First-principles data

AgBr4Cu3 [No. 215] | r²SCAN+D3(BJ) (remark: doubtful: it includes the strain energy of another functional's geometry) | alloy formation enthalpy from the F-43m parent compounds CuBr and AgBr: 9.937 meV atom⁻¹